ilmenite-type SmAlO3, stress-free, space group R-3; r²SCAN+rVV10 (remark: not checked against measurements; the ilmenite-type cell's phonons weren't tested); mean bond length of Sm: 2.312 Å; effective coordination number of Sm: 5.4; mean bond length of Al: 1.942 Å; effective coordination number of Al: 5.9